Calculated properties

formula & space group & case & lab value & method & remark & result \\
\hline
Hf7Ni8Sn4Sb4 & I-4m2 & - & - & r²SCAN+rVV10 & - & energy of formation -0.68 eV/atom \\
Hf₂Ge₂SbTe & P4mm & - & - & RPA on RPBE's orbitals, for r²SCAN's lowest face & - & surface energy by the RPA 0.68 J/m² \\
CsMoTcO7 & Pma2 & - & - & r²SCAN+U+rVV10 & - & energy of formation -1.81 eV/atom \\
Tb₁₈Pb₈I₁₈Cl & P3̄m1 & - & - & r²SCAN+rVV10 & 4f moments left out & net moment 0.00 μB/atom \\
In3GaGe10N16 & P1 & - & - & HSE06 & - & calculated least direct gap 2.36 eV \\
Ga₄InAgSe₈ & P1 & - & - & r²SCAN+rVV10 & - & volume 25.3 Å³/atom \\
VCaRbO₄ & P2₁/m & - & - & r2SCAN & - & energy of formation -2.82 eV/atom \\
GaY₃C & Pnma & (001) surface plane & - & r2SCAN & perhaps lowered by a distortion & surface energy 1.24 J/m2 \\
Pd₆K₂Si & Fm3̄m & - & - & r2SCAN & - & bulk modulus 92 GPa \\
Li₃As₄O₁₂ & C2/m & (001) surface plane & - & r²SCAN+rVV10 & - & semilocal ionisation energy 9.84 eV; semilocal electron affinity 9.40 eV \\
WO₃ & I4̄2d & - & WO3 (P21/c): band gap = 2.8 eV (approximate) & HSE06 & - & calculated band gap 4.09 eV \\
Ga₂NiYLa & Cmcm & - & - & r2SCAN & - & net moment 0.00 μB/atom \\
wurtzite GaSb & - & (112̄0) surface plane & - & r²SCAN+rVV10 & - & surface energy 0.61 J/m2 \\
BiPO4 & P21/m & - & - & r²SCAN+rVV10 & - & net moment 0.00 μB/atom \\
rock-salt ScN & - & - & formation enthalpy = -297.9 kJ/mol (NaCl type, 298 K) & r2SCAN & - & energy of formation -2.18 eV/atom \\
AlPd₃Sr₃H₁₂ & R3̄m & - & - & r2SCAN & - & density 4.82 g/cm³; energy above competing phases 118 meV/atom; cohesive energy 3.00 eV/atom; states at Fermi level 0.11 per eV per atom \\